Computed values

a-InGaZnO4 (cooling rate 3 K/ps), O atom (bonded to 1 In, 1 Ga and 1 Zn; to 1 In, 1 Ga and 2 Zn without the defect; 2.45 Å from the defect) at an O vacancy holding two H (charge +2; as one H on metal and a hydroxyl; the missing O was bonded to 1 In, 1 Ga and 1 Zn; nearest metals In at 2.0 Å, Ga at 2.0 Å, Zn at 2.5 Å, Zn at 2.9 Å and Ga at 2.9 Å) by DFT-r2SCAN (remark: not checked against measurements; a learned potential made the glass; without the cell's charged background, about 0.2 eV higher per unit of positive charge; with the core hole its sign may differ) → O 1s XPS binding energy shift (initial-state approximation) referenced to the mean of all O sites in the defect-free film 0.64 eV, initial-state O 1s core-level binding energy shift relative to the same atom in the defect-free structure 0.34 eV